Co7Ge in No. 25 / r2SCAN meta-GGA / magnetic moment 1.49 μB/atom
Pb2Ba2Sb2O in No. 139 / N12 / ΔEf -0.87 eV/atom
MnSn2Te4 in No. 166 / r²SCAN+rVV10 / magnetic moment 0.55 μB/atom
Al5In2P3As4 in No. 160, at a pressure of 3 GPa / r2SCAN meta-GGA / average electron effective mass 0.33 m_e
Nb2Al2C3 in No. 12 / PET-MAD-S 1.6 (machine-learned potential) / atomic volume 11.8 Å^3/atom
C13H11Br2N2Sb in No. 8 / GW (G0W0@r²SCAN) / calculated smallest direct gap 4.300 eV
C16H24B2P2 in No. 2, at a pressure of 2 GPa / r²SCAN+D3(BJ) / d_max from P to its first coordination shell 1.885 Å / relative volume change -10.90 %
Pb4Pd7NiHf4 in No. 215 / MACE-MPA-0 (machine-learned potential) / atomic volume 18.5 Å^3/atom
TlMg5Ag4 in No. 123, (001)-plane biaxial strain: +1.5% / r2SCAN meta-GGA / relative change in the (001) interplanar spacing -1.132 %
GeSiO4 in No. 109, (001)-plane biaxial strain: -3% / rigid-ion Morse (force field) / atomic volume 8.6 Å^3/atom
Sn2CdSe3 in No. 139 / DFT-LDA / calculated band gap 0.00 eV
Ga6ScY in No. 123 / PET-MAD-S 1.6 (machine-learned potential) / ΔEf -0.53 eV/atom